r2SCAN predicts that Si_{Bi} (site 2 of 2) in bismuth ruthenium iron oxide (Bi₂RuFeO₆) (space group R3, no. 146) (site fraction 1/6) (remark: not the ground state; doubtful: it includes the strain energy of another functional's geometry) has an energy of substitution of -1.5 eV.

PBE gives Zn_{Al} in AlCuGe₂P₄ (space group I4̄, no. 82) (site fraction 1/4) an energy of substitution of 0.9 eV.

r2SCAN+D3(BJ) predicts that F_{O} (site 1 of 3) in barium strontium tantalum oxide (BaSrTa₂O₆) (space group P4/mmm, no. 123) (site fraction 1/24) has an energy of substitution of 1.8 eV.

PET-MAD-S 1.6 (machine-learned potential) predicts that Ga substituting for Si in Cs2SiSe4 (space group P-1) (1 in 4) has an energy of substitution of 0.5 eV.

PET-OMat-S (machine-learned potential) gives Nb_{Ti} (site 1 of 2) in ordered Zr₀.₂₅Ti₀.₇₅O₂ (space group C222, no. 21) (site fraction 1/9) an energy of substitution of 1.5 eV.

PBE gives Sn_{In} (site 3 of 4) in indium gallium aluminum arsenide (In₄GaAlAs₆) (space group P3m1, no. 156) (site fraction 1/12) (remark: doubtful: it includes the strain energy of another functional's geometry) an energy of substitution of 0.6 eV.

MACE-MPA-0 (machine-learned potential) gives Se_{N} in Ge₃N₄ (germanium nitride) (space group I4̄3d, no. 220) (site fraction 1/16) an energy of substitution of 2.3 eV.

PBE predicts that Ge_{Al} (site 2 of 2) in D022 titanium trialuminide (site fraction 1/27) (remark: doubtful: it includes the strain energy of another functional's geometry) has an energy of substitution of 0.1 eV.

MACE-MPA-0+D3(BJ) (machine-learned potential) gives Al_{Sn} in SnS₂ (tin disulfide) (space group I4₁/amd, no. 141) (site fraction 1/8) an energy of substitution of -1.0 eV.

PET-OMat-S (machine-learned potential) gives Cu_{Ge} (site 5 of 5) in ordered NiGe₀.₆₂₅Si₀.₃₇₅ (space group Pm, no. 6) (site fraction 1/10) an energy of substitution of 1.0 eV.

SevenNet-0 (machine-learned potential) predicts that In substituting for Pb in Li4Au2GaPb (space group R3m) (1 in 4) has an energy of substitution of -0.4 eV.

PBE gives Ga_{Pb} (next to 2 Se and 4 Te) in Sn₄Pb₂Se₃Te₃ (space group P2/m, no. 10) (site fraction 1/4) an energy of substitution of 0.5 eV.

LDA gives Bi_{Sb} (site 2 of 2) in trigonal GST-147 (site fraction 1/16) (remark: doubtful: it includes the strain energy of another functional's geometry) an energy of substitution of -0.2 eV.

MACE-MPA-0 (machine-learned potential) gives Zn_{Al} (next to 1 As and 3 P) in ordered AlP₀.₅As₀.₅ (space group R3m, no. 160) (+4.5% biaxial strain in the (0001) plane (cubic {111}), 1 in 14 substituted) an energy of substitution of 0.6 eV.

r2SCAN predicts that Sn substituting for Tl (next to 1 As and 3 P) in TlAlPAs (space group R3m) (1 in 8) (remark: doubtful: it includes the strain energy of another functional's geometry) has an energy of substitution of 0.1 eV.

PET-OMat-S (machine-learned potential) gives Ge substituting for Ga in In2GaP3 (space group I-4m2) (under -1% of biaxial strain in the (001) plane (on the ordered crystal's own axes), 1 in 5) an energy of substitution of 1.0 eV.

PET-OMat-S+D3(BJ) (machine-learned potential) predicts that As_{Te} in cinnabar-phase cadmium telluride (site fraction 1/12) has an energy of substitution of 1.0 eV.

SevenNet-0+D3(BJ) (machine-learned potential) predicts that Sn substituting for Al (site 2 of 2) in Al2Ga3As5 (space group Cm) (1 in 6) has an energy of substitution of 0.9 eV.

LDA predicts that Si_{In} (site 1 of 5) in In₅BN₄P₂ (space group P3m1, no. 156) (site fraction 1/15) (remark: doubtful: it includes the strain energy of another functional's geometry) has an energy of substitution of -1.0 eV.

MACE-MPA-0+D3(BJ) (machine-learned potential) predicts that Cl_{Se} (next to 3 Mo) in MoWS₂Se₂ (space group P3m1, no. 156) (site fraction 1/8) has an energy of substitution of 0.1 eV.

PET-OMAD-S (machine-learned potential) gives Zn substituting for Ag in Na3AgIn2 (space group Fd-3m) (1 in 4) an energy of substitution of 0.2 eV.

SevenNet-l3i5 (machine-learned potential) gives Fe_{Mn} in MnS (manganese(II) sulfide) (space group R3̄m, no. 166) (site fraction 1/14) an energy of substitution of 1.1 eV.

PET-OMat-S (machine-learned potential) gives Br_{Te} in TaTeF₂ (space group P4/mmm, no. 123) (site fraction 1/8) an energy of substitution of -0.7 eV.

PET-OMat-S (machine-learned potential) predicts that Al_{B} in hexagonal rhenium diboride (space group P6₃/mmc, no. 194) (site fraction 1/16) has an energy of substitution of 3.3 eV.

SevenNet-0 (machine-learned potential) predicts that Sn substituting for Al in Ni4AlAs3 (space group P-6m2) (1 in 4) has an energy of substitution of 0.5 eV.

SevenNet-l3i5 (machine-learned potential) gives Br_{S} (next to 3 Nb) in niobium tin sulfide (NbSnS₄) (space group P3̄m1, no. 164) (site fraction 1/16) (remark: doubtful: it includes the strain energy of another functional's geometry) an energy of substitution of -0.6 eV.

r2SCAN gives Zn substituting for Al in Al4As3P (space group P-43m) (1 in 16) an energy of substitution of 1.5 eV.

MACE-MPA-0 (machine-learned potential) gives Hf_{Ac} in AcN (actinium nitride) (space group P6₃mc, no. 186) (site fraction 1/18) an energy of substitution of -1.4 eV.

r2SCAN gives Zr_{Ta} in Ta-W-Mo compound TaWMo (space group I4mm, no. 107) (site fraction 1/9) an energy of substitution of 0.6 eV.

MACE-MPA-0 (machine-learned potential) gives Al_{Sn} in sodium tin phosphide (NaSnP) (space group P6₃mc, no. 186) (site fraction 1/8) an energy of substitution of 0.0 eV.

PBE+D3(BJ) gives Cl substituting for Se (site 4 of 4) in HfZrSe4 (space group P-3m1) (1 in 24) an energy of substitution of -0.5 eV.

PBE+D3(BJ) gives As_{S} in 2H-molybdenum disulphide (space group P6₃/mmc, no. 194) (doped at 1 in 16, biaxially strained by +0.75% in the (0001) plane) an energy of substitution of 1.9 eV.